Simulation summary

At the PBEsol level, Sb3AlN3P (P3m1, no. 156) (on the lattice of In3AlN3P) shows a lowest optical phonon at the zone centre (negative if imaginary) of -74.78 cm⁻¹.
At the LDA level, LaPtI (P-3m1) shows a hole mass (harmonic mean over directions) of 0.694 m_e.
At the PBE0 level, Mg2SSe (I-42d) (-2% biaxial strain in the (001) plane) shows a calculated band gap of 4.7 eV.
At the r2SCAN level, β1-AlCu3 shows a density of states within about 0.2 eV of the Fermi level of 0.254 states/eV per atom and a mean Fermi velocity of 12.33 10⁵ m/s.
At the vdW-DF2 level, AgLaOS (Cmme, no. 67) (on the lattice of LaAuOS) shows a calculated band gap of 2.0 eV.
At the HSE06 level, Zn2Hg2S3Se (R3m, no. 160) shows a volume of 24 Å³/atom.
At the PET-OMAD-S (machine-learned potential) level, SrIr3Ga2 (P6/mmm) shows an elastic constant C44 of 82.91 GPa, a Poisson's ratio (Hill average) of 0.295, a longitudinal speed of sound in a polycrystal of 4.567 km/s, a transverse speed of sound in a polycrystal of 2.462 km/s and an elastic Debye temperature of 315.9 K.
According to MACE-MPA-0 (machine-learned potential), zinc-blende SiC (+1% biaxial strain in the (111) plane) has a lowest optical phonon at the zone centre (negative if imaginary) of 727.1 cm⁻¹.
At the HSE06 level, PdTlKCl3Br (Pm, no. 6) shows a formation energy of -1.2 eV/atom.
According to TM, Cd3GeN (Pm-3m, no. 221) has a density of states within about 0.2 eV of the Fermi level of 0.488 states/eV per atom.
At the MS-PBEl level, WNbSe2Te2 (P3m1, no. 156) shows a density of states within about 0.2 eV of the Fermi level of 0.530 states/eV per atom.
At the r2SCAN+rVV10 level, Ge2As2Te5 (P-3m1, no. 164) shows a volume of 27 Å³/atom.
According to PET-OMat-S (machine-learned potential), BiZnTa (I4/mmm, no. 139) has an elastic constant C44 of 38.11 GPa, a Poisson's ratio (Hill average) of 0.303, a longitudinal speed of sound in a polycrystal of 3.197 km/s, a transverse speed of sound in a polycrystal of 1.699 km/s and an elastic Debye temperature of 204.1 K.
According to PBEsol, MgCs2H4 (I4/mmm, no. 139) has a lowest optical phonon at the zone centre (negative if imaginary) of 62.57 cm⁻¹.
According to HSE06, Rb2IBrF2 (Cmcm, no. 63) has a volume of 30 Å³/atom.
According to rMS-RPBEl, Ir3Sr2Ge (R-3m, no. 166) (remark: doubtful: it includes the strain energy of another functional's geometry) has a formation energy of -0.2 eV/atom.